DFT-r2SCAN predicts that In5PAs4 (Cm) (-3% biaxial strain in the (001) plane) has a longest distance from As to its first shell of neighbours of 2.633 Å and a strain normal to the (001) plane of 2.759 %.